DFT results

PBE+D3(BJ) predicts that trigonal SSe₂TeTi₂ in P3m1, #156 has a volume of 21.4 Å³/atom.
SevenNet-l3i5 (machine-learned potential) predicts that Cs3LaBr6 in Fm-3m has a volume of 51.4 Å³/atom.
DFT (PBEsol) gives trigonal GeSi₂ in P-3m1, #164 (+1% isotropic strain within the (0001) plane) a volume of 21.2 Å³/atom.
DFT (PBE) predicts that monoclinic AuC₂CoSe₂ in Pc, #7 (-1% isotropic strain within the (001) plane) has a volume of 13.5 Å³/atom.
DFT (PBE) predicts that SrAsFeMnO6 in R3 (remark: not the ground state) has a volume of 12.3 Å³/atom.
SevenNet-0 (machine-learned potential) predicts that CaZrIn3Sn3 in P4mm has a volume of 25.4 Å³/atom.
PBE+U gives hexagonal B₄ErGd₂Ni₁₁ in P6/mmm, #191 a volume of 12.0 Å³/atom.
DFT (PBEsol) gives tetragonal GeIrRuSi in P4mm, #99 (-0.5% isotropic strain within the (001) plane) a volume of 13.3 Å³/atom.